Compound, Space group, Case, observed, Functional, Total (electronic + ionic) dielectric constant
LaYO3, P3m1, "+3% biaxial strain in the (0001) plane, other dimensions held", "LaYO3 (Pnma): static permittivity 29 (film, La2O3 and Y2O3 combined 1:1)", GGA-PBEsol, 29.1